Simulation summary

monoclinic HfO2 [P21/c], Al on Hf's site next to a vacancy of O, charge 0, spin 1/2, on the O site with 3 Hf at a mean 2.08 Å, about C1 symmetry, nucleus: Hf with 6 O at 2.03 to 2.25 Å, 3.41 Å from the atom with the most spin by DD-PBE0 on HSE06 geometries (remark: hardly checked against measurements for such a metal; the orbital term is left out, and may be large; the isotropic part lacks core polarization) -> ¹⁷⁷Hf isotropic hyperfine parameter a<sub>iso</sub> 117 MHz, ¹⁷⁷Hf dipolar HFC A<sub>dip</sub> (A∥ = A<sub>iso</sub> + 2A_dip) 9.97 MHz